AM05 run on Mg7YZn5 (space group #8), neutral Zn vacancy (12-fold site), cell size N_atoms = 26 finished: electronic density of states near the Fermi level (within about 0.4 eV) = 0.418 states/eV per atom
rSCAN run on La4Si3 (space group #220), Ca substitutional on La, 12.5% Ca doping finished: electronic density of states near the Fermi level (within about 0.4 eV) = 0.653 states/eV per atom
DFT (r2SCAN) run on FeMn2O9Sr3 (space group #156), neutral Sr vacancy (site 2 of 3), cell size N_atoms = 45 (remark: doubtful) finished: electronic density of states near the Fermi level (within about 0.4 eV) = 0.234 states/eV per atom
r²SCAN+SOC run on AgTiZn6 (space group #123), Zr substitutional on Ti, on 1 of 4 sublattice sites finished: electronic density of states near the Fermi level (within about 0.4 eV) = 0.332 states/eV per atom
DFT (r2SCAN) run on NbPtNi4 (space group F-43m) finished: electronic density of states near the Fermi level (within about 0.4 eV) = 0.830 states/eV per atom
DFT (r2SCAN) run on AlFe5 (space group #12), Ni substitutional on Fe (next to 8 Fe), on 1 of 20 sublattice sites finished: electronic density of states near the Fermi level (within about 0.4 eV) = 0.613 states/eV per atom, degree of spin polarisation around EF = -44.11 %, total spin magnetic moment of the cell = 49.9 μ_B, largest atomic spin magnetic moment = 2.839 μ_B
DFT (r2SCAN) run on Ta3Mn (space group Pm-3n), Nb substituting for Ta, 1 in 24 finished: electronic density of states near the Fermi level (within about 0.4 eV) = 1.004 states/eV per atom
hybrid DFT (HSE06) run on Al3NiPtRh (space group #99), Fe substitutional on Al (next to 5 Al, 4 Ni and 4 Pt), on 1 of 12 sublattice sites finished: electronic density of states near the Fermi level (within about 0.4 eV) = 0.295 states/eV per atom, degree of spin polarisation around EF = -14.09 %, total spin magnetic moment of the cell = 3.857 μ_B, largest atomic spin magnetic moment = 3.483 μ_B
DFT (PBEsol) run on HfMgRh4Zn2 (space group #123), neutral Hf vacancy, cell size N_atoms = 32 finished: electronic density of states near the Fermi level (within about 0.4 eV) = 0.595 states/eV per atom
TASK run on Al4Co2CuRu (space group #12), Ir substitutional on Co, on 1 of 8 sublattice sites finished: electronic density of states near the Fermi level (within about 0.4 eV) = 0.320 states/eV per atom
HISS run on Ti4Co7Ge6 (space group Im-3m), neutral Co vacancy (6-fold site), 34-atom cell finished: electronic density of states near the Fermi level (within about 0.4 eV) = 0.471 states/eV per atom
HISS run on L13 CuPt3 finished: electronic density of states near the Fermi level (within about 0.4 eV) = 0.557 states/eV per atom